When a Zn atom (bonded to 4 O; 2.78 Å from the defect) at an O vacancy (charge +2; the missing O was bonded to 2 In and 1 Zn; nearest metals Zn at 2.0 Å, In at 2.5 Å, In at 2.6 Å, Zn at 2.8 Å and Zn at 3.0 Å) in amorphous InGaZnO4 (cooled at 270 K/ps) is calculated with LAK on r2SCAN geometries (remark: such values missed their lab check; a learned potential made the glass; includes a lasting rearrangement of the glass), the ⁶⁷Zn quadrupolar coupling constant C_Q is 26.3 MHz.